DFT results

Crystal  Symmetry  Functional  Result
La5Pt4AuAl15  No. 107  DFT-r2SCAN  ε_1 at 633 nm -6.0; absorptive part ε_2 of the complex permittivity for 633 nm light 21
Ba2Sb2As  No. 71  r2SCAN+rVV10  interband part of Im ε(ω) at a photon energy of 0.5 eV 2.4; interband part of Im ε(ω) at a photon energy of 0.75 eV 8.3; interband part of Im ε(ω) at a photon energy of 1 eV 13; interband part of Im ε(ω) at a photon energy of 1.25 eV 13; interband part of Im ε(ω) at a photon energy of 1.5 eV 20; interband part of Im ε(ω) at a photon energy of 2 eV 13
LaZr2Co9  R-3m  DFT-r2SCAN  closest Co–Co contact distance 2.39 Å; nearest-neighbour bond length d(Zr–Co) 2.83 Å; nearest-neighbour bond length d(La–Co) 2.89 Å
V6IrGa  No. 200  DFT-r2SCAN  compression modulus 219 GPa